Simulation summary

* amorphous oxide of In and Zn in the atomic ratio 5:1, O atom (bonded to 4 In; 3.64 Å from the defect) at an O vacancy with one H 3.4 Å away (charge -1; as H on metal; the missing O was bonded to 3 In and 1 Zn; the metals nearest to the vacant site are In at 1.7 Å, In at 2.0 Å, In at 2.4 Å, In at 2.5 Å and Zn at 3.7 Å): r²SCAN (remark: such values missed their lab check; a learned potential made the glass; the structure isn't a minimum in HSE06; it may ionize in a larger cell; metals trap two of the electrons, and in HSE06 such forms are almost never as stable as charge +1) quadrupole coupling C_Q of ¹⁷O -1.90 MHz, field-gradient asymmetry η 0.69